Calculated properties

Q: What does PBEsol+DMFT give for a slab model of the (001) surface of TiErGe (thickness ≈ 8 Å)?
A: The largest lasting moment of a d shell in the paramagnet is 0.364 μB, the largest instantaneous moment of a d shell is 1.657 μB and the mass enhancement of the quasiparticles is 1.343.

Q: What does PBEsol+DMFT give for silver-site nickel in α′-InAg3 (with 4.17% nickel)?
A: The largest lasting moment of a d shell in the paramagnet is 0.136 μB and the largest instantaneous moment of a d shell is 0.968 μB.

Q: What does PBEsol+DMFT give for cubic PdPS [P213, No. 198]?
A: The largest lasting moment of a d shell in the paramagnet is 0.048 μB, the largest instantaneous moment of a d shell is 0.896 μB and the mass enhancement of the quasiparticles is 1.046.

Task: estimate the PBEsol+DMFT result for monoclinic Al4Pt2Cr [C2/m, No. 12].
Answer: largest lasting moment of a d shell in the paramagnet 3.050 μB and largest instantaneous moment of a d shell 3.353 μB

Q: What does PBEsol+DMFT give for a neutral iron vacancy defect in cubic Fe3Sr4LiO12 [Im-3m, No. 229] (cell size N_atoms = 40)?
A: The largest lasting moment of a d shell in the paramagnet is 2.904 μB and the largest instantaneous moment of a d shell is 3.172 μB.

Q: What does PBEsol+DMFT give for K2PtCl6-type RuK2Br6?
A: The largest lasting moment of a d shell in the paramagnet is 1.760 μB and the largest instantaneous moment of a d shell is 2.151 μB.

Q: What does PBEsol+DMFT give for P substituting for N in CaCo2B2N [I4/mmm] (1 in 5)?
A: The largest lasting moment of a d shell in the paramagnet is 0.374 μB and the largest instantaneous moment of a d shell is 1.433 μB.

Q: What does PBEsol+DMFT give for tetragonal Ni3Pt2Fe2 [I4/mmm, No. 139]?
A: The largest lasting moment of a d shell in the paramagnet is 2.298 μB and the largest instantaneous moment of a d shell is 2.663 μB.

Q: What does PBEsol+DMFT give for the tetragonal AlAg2Ti (110) surface [P4/mmm, No. 123] (4.2 Å slab)?
A: The largest lasting moment of a d shell in the paramagnet is 0.887 μB, the largest instantaneous moment of a d shell is 1.846 μB and the mass enhancement of the quasiparticles is 1.709.

Q: What does PBEsol+DMFT give for manganese-site iron in cubic Co3MnSe4 [P-43m, No. 215] (1/4 substitution)?
A: The largest lasting moment of a d shell in the paramagnet is 0.967 μB and the largest instantaneous moment of a d shell is 2.264 μB.

Q: What does PBEsol+DMFT give for the cubic ZnRhFeTa (110) surface [F-43m, No. 216] (6.4 Å slab)?
A: The largest lasting moment of a d shell in the paramagnet is 1.313 μB, the largest instantaneous moment of a d shell is 2.124 μB and the mass enhancement of the quasiparticles is 1.963.

Task: estimate the PBEsol+DMFT result for MnPdNiAu [I-4m2].
Answer: largest lasting moment of a d shell in the paramagnet 3.843 μB and largest instantaneous moment of a d shell 3.943 μB

Q: What does PBEsol+DMFT give for tetragonal NiCo2Fe [P4/mmm, No. 123]?
A: The largest lasting moment of a d shell in the paramagnet is 2.071 μB and the largest instantaneous moment of a d shell is 2.492 μB.

Q: What does PBEsol+DMFT give for manganese-site vanadium in trigonal InMnMoC [P-3m1, No. 164] (1/8 substitution)?
A: The largest lasting moment of a d shell in the paramagnet is 2.333 μB and the largest instantaneous moment of a d shell is 2.854 μB.

Q: What does PBEsol+DMFT give for W substituting for Co in Mn2CoAl [F-43m] (25% W)?
A: The largest lasting moment of a d shell in the paramagnet is 3.003 μB and the largest instantaneous moment of a d shell is 3.304 μB.

Q: What does PBEsol+DMFT give for monoclinic V2PtTe6 [C2/m, No. 12]?
A: The largest lasting moment of a d shell in the paramagnet is 1.457 μB, the largest instantaneous moment of a d shell is 2.297 μB and the mass enhancement of the quasiparticles is 2.524.

Q: What does PBEsol+DMFT give for an atomically thin sheet of tetragonal CoMnSe2 [P-4m2, No. 115] (3-layer-thick film)?
A: The largest lasting moment of a d shell in the paramagnet is 2.807 μB and the largest instantaneous moment of a d shell is 3.245 μB.

Task: estimate the PBEsol+DMFT result for a neutral iron vacancy defect in tetragonal Rh4FeMg2Ge [P4/mmm, No. 123] (cell size N_atoms = 32).
Answer: largest lasting moment of a d shell in the paramagnet 3.019 μB and largest instantaneous moment of a d shell 3.145 μB

Q: What does PBEsol+DMFT give for rhombohedral Ir3Co3Ti2 [R-3m, No. 166]?
A: The largest lasting moment of a d shell in the paramagnet is 0.389 μB, the largest instantaneous moment of a d shell is 1.583 μB and the mass enhancement of the quasiparticles is 1.440.

Q: What does PBEsol+DMFT give for the tetragonal AlMnSi (110) surface [I4mm, No. 107] (4.2 Å slab)?
A: The largest lasting moment of a d shell in the paramagnet is 2.050 μB and the largest instantaneous moment of a d shell is 2.637 μB.

Task: estimate the PBEsol+DMFT result for hexagonal SnRuMg2 [P63/mmc, No. 194].
Answer: largest lasting moment of a d shell in the paramagnet 0.107 μB, largest instantaneous moment of a d shell 1.351 μB and mass enhancement of the quasiparticles 1.111

Q: What does PBEsol+DMFT give for Li substituting for Co in Co2FeAl [Fm-3m] (1 in 16)?
A: The largest lasting moment of a d shell in the paramagnet is 2.511 μB and the largest instantaneous moment of a d shell is 2.736 μB.

Q: What does PBEsol+DMFT give for Pd7Ni [Fm-3m]?
A: The largest lasting moment of a d shell in the paramagnet is 0.891 μB and the largest instantaneous moment of a d shell is 1.035 μB.

Task: estimate the PBEsol+DMFT result for hexagonal CrMo2VN4 [P-6m2, No. 187].
Answer: largest lasting moment of a d shell in the paramagnet 0.469 μB, largest instantaneous moment of a d shell 1.931 μB and mass enhancement of the quasiparticles 1.298